Simulation summary

BeHg2SSe2 (Imm2); DFT (PBEsol); bulk modulus B_0 62 GPa
Li2CdGe (Fm-3m); rVV10; bulk modulus B_0 39 GPa
IrCr2PO8 (Cmmm); MACE-MPA-0 (machine-learned potential); bulk modulus B_0 218 GPa
Nb5Co (Cmmm); PET-OMat-S (machine-learned potential); bulk modulus B_0 178 GPa
WNi4Ag3 (I4/mmm); PET-OMat-S (machine-learned potential); bulk modulus B_0 153 GPa
PbZrS3 (Pm-3m); DFT (PBEsol); bulk modulus B_0 82 GPa
Co2PtAl4 (Imm2); EAM (force field) (remark: doubtful: it relaxed to a cell whose proportions differ from the given one's by over 8%); bulk modulus B_0 121 GPa
CsIn4I5 (R-3m); DFT (r2SCAN); bulk modulus B_0 14 GPa